| formula | symmetry | case | method | adsorption energy of H2O by r2SCAN [eV] | adsorption energy of NH3 by r2SCAN [eV] | adsorption energy of H2O less that of NH3 by r2SCAN [eV] |
|---|---|---|---|---|---|---|
| V2Ru3In | P4/mmm | (001) surface | r2SCAN meta-GGA | -0.31 | -0.40 | 0.085 |
| Al2GaAg8 | P21/m, no. 11 | (010) surface plane, slab: large | r2SCAN meta-GGA | -0.38 | -0.64 | 0.263 |
| RhNiSi2 | Pmc21, no. 26 | (110) surface plane | r2SCAN meta-GGA | -0.61 | -1.11 | 0.501 |
| Co2Fe | P4/mmm, no. 123 | (110) surface plane | r2SCAN meta-GGA | -0.55 | -0.90 | 0.351 |